First-principles data

We ran HSE06@PBE on wurtzite BeTe (P63mc) (-3.6% biaxial strain in the (0001) plane) and found that its calculated electronic band gap is 2.47 eV. As measured, unstrained BeTe (F-43m) has a band gap of 2.8 eV.
We ran PBE on rhombohedral Ga4NPAs2 (R3m) and found that its average DOS within approximately ±0.2 eV of the Fermi level is 0.077 states/eV per atom.
When monoclinic Pt3TaS6Se2 (P2/m) (+2% biaxial strain in the (100) plane, other dimensions held) is calculated with GFN1-xTB (tight binding) (remark: doubtful: the average over energy may be far from the value at the Fermi level itself, and can even change the other way), the average DOS within approximately ±0.4 eV of the Fermi level is 0.345 states/eV per atom.
When NaCl-type indium(II) telluride (-2% uniaxial strain along [001]) is calculated with PET-OMat-S (machine-learned potential), the lowest zone-centre optic mode frequency (negative when imaginary) is 56.25 cm^-1.
When monoclinic VTaLi2N4 (C2/m) is calculated with LDA, the average distance from the V site to its 6 nearest neighbors is 1.982 Å.
We ran r²SCAN on cubic iridium triphosphide (Im-3) (on the lattice of IrAs3) and found that its calculated electronic band gap is 0.46 eV.
We ran MACE-MPA-0 (machine-learned potential) on trigonal Cd2MgTe3 (P3m1) (-2.4% uniaxial strain along [11-20]) and found that its atomic volume is 35.7 Å³ per atom.
We ran HSE06 on rhombohedral NbTaLi2O6 (R-3) and found that its calculated electronic band gap is 4.12 eV.